## amorphous SiO₂ with 4.1 Si-CH₃ groups/nm², C atom (in C7H6O; bonded to H and 2 C; one of 5 alike) of reacted benzaldehyde (turned into C8H9O (with CH3 from the slab, on Si)), adsorbed at an areal density of 0.69/nm²
r²SCAN ΔSCF on r²SCAN+rVV10 geometries results
remark: not checked against measurements; one small patch, and a learned potential made the glass; other products may be lower
core-level C 1s binding-energy shift (relative to C bonded to H and 2 C in gaseous benzaldehyde, a mean over 5 such atoms): -1.60 eV
initial-state part of the C 1s shift (relative to C bonded to H and 2 C in gaseous benzaldehyde, a mean over 5 such atoms): -0.94 eV
final-state (screening) part of the C 1s shift (relative to C bonded to H and 2 C in gaseous benzaldehyde, a mean over 5 such atoms): -0.66 eV

## HfO2 in Pca21, interstitial O next to interstitial O, charge -1, spin 1/2, about C1 symmetry, nucleus: O with 3 Hf at 2.04 to 2.17 Å, 2.51 Å from the atom with the most spin
PBEsol on HSE06 geometries results
remark: this charge is never the stable one; the electron may be partly the host's own
¹⁷O isotropic hyperfine coupling constant: -5.37 MHz
axial component of the ¹⁷O hyperfine tensor, (A∥ − A_iso)/2: -7.52 MHz
quadrupolar coupling constant χ of oxygen-17: 1.41 MHz
local spin population from Voronoi analysis: 0.046 electrons